r²SCAN predicts that a Co1 Ni1 Ru2(112̄0) slab (space group P6̄m2) (film 3.9 angstroms in thickness) has a density of states N(E) averaged over approximately EF ± 0.2 eV of 1.222 states/eV per atom, a spin polarization near the Fermi level of -34.68 % and a largest local spin magnetic moment μ_spin of 1.984 μB.